First-principles data

HSE06 ΔSCF on r2SCAN+rVV10 geometries gives a C atom (in C9H21O3Ti; bonded to 3 H and C; one of 6 alike) of the adsorbed product of the step Ti(OiPr)4 → Ti(OiPr)3* + OiPr* on bare monoclinic HfO2(-111) (coverage 0.76 per nm²) (remark: not checked against measurements; the product may have lower forms) a core-level C 1s binding-energy shift (relative to C bonded to 3 H and C in gaseous Ti(OiPr)4) of 0.01 eV.

HSE06-D3(BJ)//r2SCAN+rVV10 with a ωB97M-V cluster correction gives the reaction O-H* + O-La(OH)2* → (O)2La(OH)* + H2O (condensation; following O-H* + LaCp3 → O-La(C5H5)2* + CpH and then O-La(C5H5)2* + H2O → O-La(C5H5)(OH)* + CpH and then O-La(C5H5)(OH)* + H2O → O-La(OH)2* + CpH; the grafted La is bonded to two O and three OH of the surface) on amorphous SiO2 with 4.1 OH per nm² (1.45 nm² cell) (remark: not checked against measurements; one patch of a glass that a learned potential made; other bonds change too) a ΔE‡ from the start of the reaction path of 0.09 eV, a reverse energy barrier from the product state before desorption of 0.26 eV and an overall energy barrier including desorption (largest rise from any state to a subsequent one) of 0.94 eV.

PBEsol ΔSCF on r2SCAN+rVV10 geometries predicts that a Cl atom (bonded to In, and to Al of the surface; one of 3 alike) of intact adsorbed InCl3 on Al2O3(0001) (α phase, clean surface) (coverage 0.73 × 10¹⁴ cm⁻²) (remark: not checked against measurements) has a chemical shift ΔE_b of the chlorine 2p3/2 binding energy relative to chlorine bonded to indium in InCl3 vapour of -0.75 eV.